First-principles data

According to RPBE, the Li-Cu compound LiCu3 (Fmmm, No. 69) (-0.5% biaxial strain in the (110) plane) has a density of states within about 0.4 eV of the Fermi level of 0.326 states/eV per atom. At the DFT-LDA level, Cu substituting for Co (6-fold site) in Ti4Co7Ge6 (Im-3m) (1 in 14) (remark: doubtful) shows a density of states within about 0.4 eV of the Fermi level of 0.751 states/eV per atom. At the SCAN level, HfTiNbN3 (hafnium titanium niobium nitride) (C2, No. 5) shows a density of states within about 0.4 eV of the Fermi level of 0.356 states/eV per atom. At the vdW-DF-C09 level, a neutral vacant Hf site in HfTa2C3 (hafnium tantalum carbide) (Immm, No. 71) (30-atom host supercell) shows a density of states within about 0.4 eV of the Fermi level of 0.238 states/eV per atom. According to PBE+D3(BJ), substitutional Bi on the Sn site (next to 3 Se and 3 Te) in Sn2S2SeTe (P3m1, No. 156) ((0001) biaxial strain ε∥ = -0.75% (ordered-cell indexing), 12.5% Bi) has a density of states within about 0.4 eV of the Fermi level of 0.316 states/eV per atom. According to DFT-LDA, MgAl3B8 (magnesium aluminum boride) (Pmmm, No. 47) has a density of states within about 0.4 eV of the Fermi level of 0.100 states/eV per atom. According to RPBE, the neutral B self-interstitial in LaB6 (lanthanum boride) (Pm-3m, No. 221) (28-atom host supercell) has a density of states within about 0.4 eV of the Fermi level of 0.138 states/eV per atom. At the DFT (PBEsol) level, Co2IrAl3 (P-3m1) (remark: doubtful) shows a density of states within about 0.4 eV of the Fermi level of 0.385 states/eV per atom. According to DFT (PBE), IrNiSi4 (iridium nickel silicide) (C2/m, No. 12) has a density of states within about 0.4 eV of the Fermi level of 0.235 states/eV per atom. At the r²SCAN+rVV10 level, C15 CaAl2 shows a density of states within about 0.4 eV of the Fermi level of 0.465 states/eV per atom. According to DFT (PBE), the Pt-Sn compound Pt2Sn3 (P6_3/mmc, No. 194) (remark: doubtful) has a density of states within about 0.4 eV of the Fermi level of 0.285 states/eV per atom. According to vdW-DF-cx, Cu substituting for Pd in PdSe2 (Pa-3) (1 in 8) has a density of states within about 0.4 eV of the Fermi level of 0.563 states/eV per atom. At the DFT (PBE) level, substitutional Au on the Ru site in GdRu2Si2 (gadolinium ruthenium silicide) (I4/mmm, No. 139) (25% Au doping) shows a density of states within about 0.4 eV of the Fermi level of 0.565 states/eV per atom, a spin polarisation near the Fermi level of -11.25 %, a net spin moment of the cell of 14.03 μB and a largest spin moment on one atom of 6.782 μB. At the DFT-LDA level, the Fe-Co-Ni compound Fe5Co4Ni (P4/mmm, No. 123) shows a density of states within about 0.4 eV of the Fermi level of 1.071 states/eV per atom, a spin polarisation near the Fermi level of -58.97 % and a largest spin moment on one atom of 2.624 μB. According to r2SCAN meta-GGA, NbWMo2Te8 (P-6m2) has a density of states within about 0.4 eV of the Fermi level of 0.269 states/eV per atom. At the r²SCAN+D3(BJ) level, a neutral C interstitial defect in bcc Ba (32-atom host supercell) shows a density of states within about 0.4 eV of the Fermi level of 1.337 states/eV per atom. According to DFT-LDA, a neutral vacancy in Fe (Fm-3m, No. 225) (27-atom host supercell) has a density of states within about 0.4 eV of the Fermi level of 1.640 states/eV per atom, a net spin moment of the cell of 0.051 μB and a largest spin moment on one atom of 0.017 μB. According to DFT (PBEsol), a 2D sheet of BaSrHf2Se12 (barium strontium hafnium selenide) (remark: doubtful) has a density of states within about 0.4 eV of the Fermi level of 0.337 states/eV per atom. At the DFT (PBEsol) level, a neutral vacant Hf site in HfTaC2 (hafnium tantalum carbide) (R-3m, No. 166) (28-atom host supercell) shows a density of states within about 0.4 eV of the Fermi level of 0.215 states/eV per atom. At the PBE+D3(BJ) level, AuHg3SO (Pmm2, No. 25) (remark: doubtful) shows a density of states within about 0.4 eV of the Fermi level of 0.370 states/eV per atom. According to DFT-LDA, Hf substituting for Zr (site 2 of 2) in ZrTiN2 (C2/m) (11.1% Hf) has a density of states within about 0.4 eV of the Fermi level of 0.405 states/eV per atom. According to DFT (PBEsol), a neutral Ti-on-Ta antisite in TiTaC2 (titanium tantalum carbide) (R-3m, No. 166) (28-atom host supercell) has a density of states within about 0.4 eV of the Fermi level of 0.282 states/eV per atom. At the DFT (PBEsol) level, the Li-Ag compound LiAg (I4_1/amd, No. 141) shows a density of states within about 0.4 eV of the Fermi level of 0.306 states/eV per atom. At the DFT (PBEsol) level, Ba4Si5Ge3 (C2) shows a density of states within about 0.4 eV of the Fermi level of 0.337 states/eV per atom and an energy of mixing from BaGe2 and BaSi2 in the I41/amd structure of 6.380 meV/atom. According to RPBE, hexagonal Ta5Si3 (P63/mcm) has a density of states within about 0.4 eV of the Fermi level of 0.614 states/eV per atom. According to r2SCAN meta-GGA, BeCu3O4 (beryllium copper oxide) (P3m1, No. 156) has a density of states within about 0.4 eV of the Fermi level of 0.778 states/eV per atom and a largest spin moment on one atom of 0.001 μB. At the r2SCAN meta-GGA level, substitutional Se on the N site (next to 4 Hf and 2 Zr) in Hf3Zr3C2N2 (P1, No. 1) (on 1 of 6 sublattice sites) shows a density of states within about 0.4 eV of the Fermi level of 0.431 states/eV per atom. According to DFT (PBE), Au substituting for Pt in L10 FePt (P4/mmm) (under +1.6% of biaxial strain in the (001) plane, 12.5% Au) has a density of states within about 0.4 eV of the Fermi level of 0.779 states/eV per atom, a spin polarisation near the Fermi level of -54.03 %, a net spin moment of the cell of 26.61 μB and a largest spin moment on one atom of 2.976 μB. At the DFT (PBEsol) level, a neutral vacant Ni site in CuNi2O4 (copper nickel oxide) (Fd-3m, No. 227) (28-atom host supercell) shows a density of states within about 0.4 eV of the Fermi level of 0.642 states/eV per atom and a largest spin moment on one atom of 0.122 μB. At the r2SCAN meta-GGA level, PdNiSi2 (palladium nickel silicide) (Pmc2_1, No. 26) shows a density of states within about 0.4 eV of the Fermi level of 0.268 states/eV per atom. At the rev-vdW-DF2 level, substitutional Al on the Pt site (site 1 of 2) in Ti2Pt3Se10 (titanium platinum selenide) (P-3m1, No. 164) (16.7% Al doping) shows a density of states within about 0.4 eV of the Fermi level of 0.348 states/eV per atom. According to LAK, Sb substituting for Si (next to 2 Mo, 6 Si, 3 Ti and 1 W) in Ti2WMoSi4 (Pmm2) (12.5% Sb) has a density of states within about 0.4 eV of the Fermi level of 0.463 states/eV per atom.